First-principles data

At the revTPSS level, the rubidium osmium oxide RbOs<sub>2</sub>O<sub>6</sub> (Fd-3m) shows a v<sub>L</sub> of 5.89 km/s, a shear sound velocity of 3.44 km/s and a T<sub>D</sub> of 463 K. When it is measured, the Debye temperature is 186 K (β-pyrochlore).